Within ωB97X-D3(BJ), the gas-phase protolysis SiCl(OH)3 + H2O → Si(OH)4 + HCl is found to have a Si-O distance (new bond in the first product) of 1.64 Å, a Si-O Mayer bond order (new bond in the first product) of 1.25, a Hirshfeld charge on the Si in the first product of 0.57 e, a H-Cl distance (new bond in the second product) of 1.28 Å and a H-Cl Mayer bond order (new bond in the second product) of 0.99.